UB2 (uranium boride) [P6/mmm], neutral boron vacancy, supercell of 36 atoms, under uranium-rich conditions by MACE-MPA-0 (machine-learned potential) → E_f 1.47 eV
Ge1 La6 Te5 [C2/m], tellurium-site chlorine (site 3 of 3), sublattice concentration 1/15 by r2SCAN+SOC (remark: doubtful: it includes the strain energy of another functional's geometry) → ΔE_sub 0.19 eV
Mg-Sc-Ir compound MgSc5Ir4 [P4/mmm], (110) surface, 8.9 Å thick layer by DFT-r2SCAN → workfunction 3.94 eV
Ti-Mo compound Ti3Mo2 [R-3m], (0001) surface, 9.1 Å thick layer by r2SCAN+SOC → surface energy σ 2.46 J/m^2
Ta2Mo3 [P4/mmm] by DFT-r2SCAN → cell volume per atom 16.4 A^3/atom
Zr-Ti-Pd compound ZrTi3Pd12 [P-3m1] by DFT-HSE06 → computed energy gap 0.00 eV
MnFe2Ni2 [R-3m], (0001) surface, 4.0 Å film by DFT-r2SCAN → computed energy gap 0.00 eV
TaNb3W2C3 [P3m1], neutral Nb-on-Ta antisite, 36-atom cell by DFT-PBEsol → density of states N(E) averaged over approximately EF ± 0.4 eV 0.392 states/eV per atom
tetragonal PbTiO3, titanium-site strontium, sublattice concentration 1/8 by DFT-PBEsol → ΔE_sub 5.40 eV
Ba3SrRu2O9 [P-3m1], Ir substituting for Ru, 1 in 6 by DFT-HSE06 (remark: doubtful) → net spin magnetic moment per cell 13 μ_B, largest atomic spin magnetic moment 2.094 μ_B
Zr2MoGe2 (zirconium molybdenum germanide) [P4/mbm] by DFT-PBEsol (remark: doubtful) → elastic stiffness coefficient c11 269.3 GPa, elastic stiffness coefficient c12 150.9 GPa
Al2 In3 P3 Sb2 [Cm], (010) surface, 6.3 Å thick layer by HSEsol → EA 4.63 eV
GeSi5 [R3], neutral Si vacancy (site 5 of 6), 48-atom cell by DFT-PBEsol → computed E_gap (HOMO-LUMO) 0.000 eV
Mg-Zr-Co compound MgZr3Co2 [P4/mmm], (110) surface, 8.6 Å thick layer by DFT (LDA) (remark: doubtful: it includes the strain energy of another functional's geometry) → surface energy σ 1.61 J/m^2
Sr-Rh-Ga compound SrRh4Ga6 [P-6m2], neutral hydrogen at an interstitial site, supercell size: 33 atoms by HSE12s → density of states N(E) averaged over approximately EF ± 0.4 eV 0.325 states/eV per atom
LiNbO3-type ZnSnO3 by rigid-ion Morse (force field) → cell volume per atom 11.0 A^3/atom